Calculated properties

DD-PBE0 predicts that CdZnMg₄S₆ (space group C2) has a calculated band gap Eg of 2.36 eV. HSE06@PBE predicts that AlGa₂In₃P₆ (space group Pm) (at p = 1.5 GPa) has a calculated band gap Eg of 2.01 eV. HSEsol gives AlSc₃ (space group Pm-3m) a calculated band gap Eg of 0.00 eV. TASK predicts that Al₂AuAgS₄ (space group P222₁) has a calculated band gap Eg of 2.58 eV. HSE12s gives Ni₄Pt₃Mn (space group P4/mmm) (-1% isotropic strain within the (001) plane) (remark: not the ground state) a calculated band gap Eg of 0.00 eV. HSE06+D3(BJ) gives Bi₂Sc₂Sb₂Te₉ (space group Cm) a calculated band gap Eg of 0.99 eV. HSE06 predicts that ordered Ta₄CoAl₀.₅Ga₀.₅ (space group P422) has a calculated band gap Eg of 0.00 eV. RS-DDH gives TlNiAlF6 (space group P312) (+3.6% biaxial strain in the (0001) plane, other dimensions held) (remark: doubtful: the k-points may have missed a band edge, or a crossing of bands) a calculated band gap Eg of 8.42 eV. GW (G0W0 from r²SCAN) gives WAlLaO₆ (space group P312) a calculated band gap Eg of 4.94 eV. HSE06+D3(BJ) gives ZrW₃S₆Te₂ (space group Imm2) (+2% strain applied along the [001] axis) a calculated band gap Eg of 0.00 eV. TM predicts that CrTi₃Se₈ (space group P-3m1) has a calculated band gap Eg of 0.00 eV. r2SCAN predicts that La3Rh4Ge4 (space group Immm) (-3% biaxial strain in the (001) plane) has a calculated band gap Eg of 0.00 eV. HSE06 gives Cr₅Sc (space group C2/m) a calculated band gap Eg of 0.00 eV. TASK predicts that BaPd2S4 (space group P21/m) (-1.6% biaxial strain in the (001) plane) has a calculated band gap Eg of 1.22 eV. PBEsol predicts that Ca3Ni7SiGe (space group R-3m) (R-3m order with 100% unlike pairs) has a calculated band gap Eg of 0.00 eV. DD-PBE0 predicts that K4AuI2Cl (space group Imma) has a calculated band gap Eg of 4.81 eV.